At the r²SCAN+rVV10 level, the etch step (*GeH)(*Si)2Si(OH) + HF(g) + H2O(g) → (*GeH)(*Si)2SiF + H2O(g) + H2O(g) (HF replacing OH, with H2O as the proton's relay) on slab of Si0.5Ge0.5(100) with OH and H bonded to the Si and Ge atoms of each dimer, respectively, on alternating sides of the row (reacting Si initially bonded to O (1.66 Å), Si (2.35 Å), Si (2.36 Å) and Ge (2.47 Å), breaking the 1.66 Å bond, cell area 1.22 nm²) (remark: its k-points omit Γ, so the gap may be too wide; one random arrangement of the alloy) shows an E_HOMO − E_vac of the slab before reaction of -4.73 eV, a slab LUMO energy vs. vacuum before the reaction step of -3.24 eV, a highest occupied eigenvalue of the reacted slab, referenced to the vacuum level, with no gas-phase products present of -4.99 eV and a lowest unoccupied energy level of the slab relative to vacuum after the reaction step and removal of any gaseous product of -3.50 eV.
According to r²SCAN ΔSCF on HSE06 geometries, a Si atom (bonded to 3 O at 1.68 to 1.71 Å and 1 Hf at 2.86 Å; 1.3 Å from the defect's centre; 0.6 Å into the amorphous SiO2 from the interface) at an O vacancy (charge -1; spin moment 1 μB; 0.6 Å into the amorphous SiO2 from the interface) in a stack of m-HfO2(001) on a-SiO2 (remark: atoms' shifts narrowly missed their lab check; one small model of the interface; the mean of any spin-split line; the frozen core made Si's shifts 12% too large in test molecules) has a Si 2p core-level shift with respect to the mean binding energy in the interior of a-SiO2 without the defect of -2.69 eV.
At the RPBE-D3//r²SCAN+rVV10 level, TaCl5 on F-terminated monoclinic ZrO2(-111), 18.0 F per nm² (adsorbed without dissociation, 0.75/nm²) (remark: not checked against measurements; the surface is metastable, as it has a lower form; a bond of the surface opens) shows a binding energy to the surface (negative if bound) of -0.35 eV.
According to r²SCAN, an O atom (bonded to 1 In and 2 Ga; to 2 In and 2 Ga without the defect; 2.58 Å from the defect) at an O vacancy (charge +2; the missing O was bonded to 1 In, 2 Ga and 1 Zn; nearest metals In at 2.0 Å, Ga at 2.3 Å, Zn at 2.4 Å, Ga at 2.4 Å and In at 2.7 Å) in a-InGaZnO (In:Ga:Zn = 1:3:2) (remark: not checked against measurements; a learned potential made the glass; includes a lasting rearrangement of the glass; without the cell's charged background, about 0.2 eV higher per unit of positive charge; with the core hole its sign may differ) has an initial-state contribution to the O 1s binding energy shift from the average over O atoms in the defect-free film of 0.46 eV and a ΔEB(O 1s, initial state) with respect to the same site in the defect-free cell of 0.24 eV.